## HfZrTi2S8 (space group P3m1), +4.5% biaxial strain in the (0001) plane, other dimensions held
HSEsol results
calculated band gap: 0.89 eV

## trigonal InB3N3P (space group P3m1)
DFT (LDA) results
calculated band gap: 0.00 eV